Simulation summary

At the PBEsol level, In7P4Sb3 in R3m shows a c44 of 21.73 GPa, a VRH Poisson's ratio of 0.295, a Vickers hardness (empirical model) of 3.805 GPa, a longitudinal wave velocity of the polycrystalline aggregate of 4.062 km s⁻¹, a transverse sound velocity v_t of the polycrystalline aggregate of 2.189 km s⁻¹ and an elastic Debye temperature θ_D of 236.4 K.
According to PET-OMAD-S (machine-learned potential), cristobalite-type BPO₄ in I4̄ (P = 8 GPa) has a c44 of 84.02 GPa, a VRH Poisson's ratio of 0.194, a longitudinal wave velocity of the polycrystalline aggregate of 7.589 km s⁻¹, a transverse sound velocity v_t of the polycrystalline aggregate of 4.677 km s⁻¹ and an elastic Debye temperature θ_D of 726.4 K.
At the GFN1-xTB (tight binding) level, Ga₄Al₂P₅Sb in P3m1 shows a c44 of 23.42 GPa, a VRH Poisson's ratio of 0.314, a Vickers hardness (empirical model) of 4.474 GPa, a longitudinal wave velocity of the polycrystalline aggregate of 5.426 km s⁻¹, a transverse sound velocity v_t of the polycrystalline aggregate of 2.826 km s⁻¹ and an elastic Debye temperature θ_D of 332.3 K.
At the MACE-MPA-0 (machine-learned potential) level, CdZn4O5 in I4/mmm shows a c44 of 64.07 GPa, a VRH Poisson's ratio of 0.345, a longitudinal wave velocity of the polycrystalline aggregate of 5.763 km s⁻¹, a transverse sound velocity v_t of the polycrystalline aggregate of 2.802 km s⁻¹ and an elastic Debye temperature θ_D of 421.8 K.